Computed values

formula	space group	theory	result
triclinic bismuth niobate	-	r²SCAN	average Bader volume per Bi atom 18.2 Å3; average Bader volume per Nb atom 9.2 Å3; average Bader volume per O atom 13.8 Å3
ScCu4Au	F-43m	r²SCAN	average Bader volume per Sc atom 10.4 Å3; average Bader volume per Cu atom 12.7 Å3; average Bader volume per Au atom 21.3 Å3
Y2Au3Ga6	P-62m	r²SCAN	average Bader volume per Y atom 16.5 Å3; average Bader volume per Au atom 26.8 Å3; average Bader volume per Ga atom 17.1 Å3
BaCaGa4O8	P-31m	r²SCAN	average Bader volume per Ba atom 23.3 Å3; average Bader volume per Ca atom 11.9 Å3; average Bader volume per Ga atom 8.7 Å3; average Bader volume per O atom 15.2 Å3
ThMgSi2	I4_1/amd	r²SCAN	average Bader volume per Th atom 23.8 Å3; average Bader volume per Mg atom 7.9 Å3; average Bader volume per Si atom 25.5 Å3
PdTe2Se4	Cmmm	r2SCAN+rVV10	average Bader volume per Pd atom 16.6 Å3; average Bader volume per Te atom 27.3 Å3; average Bader volume per Se atom 28.1 Å3
C7H6N2O3	P2_1/c	r2SCAN+rVV10	average Bader volume per C atom 9.8 Å3; average Bader volume per H atom 5.3 Å3; average Bader volume per O atom 16.6 Å3; average Bader volume per N atom 10.6 Å3
C16H18OS	P-1	r2SCAN+rVV10	average Bader volume per C atom 10.6 Å3; average Bader volume per H atom 6.6 Å3; average Bader volume per O atom 18.9 Å3; average Bader volume per S atom 15.8 Å3
C16H14F3N5O	P2_1	r2SCAN+rVV10	average Bader volume per C atom 8.7 Å3; average Bader volume per H atom 5.9 Å3; average Bader volume per O atom 15.2 Å3; average Bader volume per N atom 14.6 Å3; average Bader volume per F atom 15.8 Å3
YCu3Pt4O12	Im-3	r2SCAN+U	average Bader volume per Y atom 12.0 Å3; average Bader volume per Cu atom 10.3 Å3; average Bader volume per Pt atom 12.5 Å3; average Bader volume per O atom 10.2 Å3
CaIr2Zn5	Immm	r²SCAN	average Bader volume per Ca atom 14.6 Å3; average Bader volume per Ir atom 25.3 Å3; average Bader volume per Zn atom 15.7 Å3
Ca2AgAu4Zn3	P-4m2	r²SCAN	average Bader volume per Ca atom 14.4 Å3; average Bader volume per Ag atom 20.6 Å3; average Bader volume per Au atom 26.4 Å3; average Bader volume per Zn atom 15.8 Å3